Crystal; Space group; Functional; Remark; Result
ScYLa2; No. 47; HSE06; doubtful: it includes the strain energy of another functional's geometry; formation energy 0.03 eV per atom
Sc4TiVNi6; C2/m; r2SCAN; -; lowest optical phonon at the zone centre (negative if imaginary) 38.32 cm⁻¹
Zn6PdCa; No. 123; r²SCAN+rVV10+SOC; -; volume 17.7 Å³ per atom
wurtzite SiGe; P63mc; LDA; -; volume 20.9 Å³ per atom